First-principles data

Crystal	Symmetry	System	Functional	Conduction-band effective mass [m_0]	measured
MgPbSeTe	P3m1	-	r²SCAN	0.39	-
Cd3SeTe2	Imm2	+1.5% biaxial strain in the (010) plane	r2SCAN+rVV10	0.08	-
GaIn₅P₆	P3m1	+1.5% uniaxial strain along [0001], other dimensions held	PBEsol	0.05	-
ordered Ge₀.₂₅Si₀.₇₅	Cm	-	RPBE	0.26	-
24R-carborundum	-	-1.5% biaxial strain in the (0001) plane	PBEsol	0.48	unstrained SiC (6H, P63mc): electron mass 0.69 m_e
Al₂ScInN₄	P3m1	-1% biaxial strain in the (10-10) plane	rVV10	0.27	-
ordered Ge₀.₅Si₀.₅O₂	P2/c	+1% biaxial strain in the (001) plane	r²SCAN	0.32	-
w-BN	P63mc	+3% uniaxial strain along [0001], other dimensions held	PBEsol+D3(BJ)	0.42	-